* cyclo[CH₂CH₂CH₂CH₂CH₂]* → cyclo[CH₂CH₂CH₂CH₂CH]* + H* on Ru(101̄5): RPBE//rev-vdW-DF2 (remark: the reactant is unbound in this method, so this means little) activation energy from the adsorbed reactant 0.40 eV
* reaction Mo(cyclo[CCHCHCHCHCH])* → Mo* + cyclo[CCHCHCHCHCH]* on Si-terminated tetragonal MoSi2(112): optB88-vdW//rev-vdW-DF2 (remark: the same calculation in rev-vdW-DF2 missed its lab check; DFT didn't follow the whole path) activation energy from the adsorbed reactant 1.62 eV
* Ta(NH₂)(HF)F₃* → Ta(NH₂)F₃* + HF* on the N-terminated ε-TaN(101̄1) surface: optB88-vdW//rev-vdW-DF2 (remark: the same calculation in rev-vdW-DF2 missed its lab check; freeing the products takes more than this barrier; a reactant or product has no intact minimum) activation energy from the adsorbed reactant 0.12 eV
* AlH(CH₃)₂* → Al(CH₃)₂* + H* on Al/Ir-terminated IrAl(110): RPBE//rev-vdW-DF2 (remark: a bond is so stretched that an adsorbate may be little more than its pieces; it probably has a faster way to split) activation energy from the adsorbed reactant 0.31 eV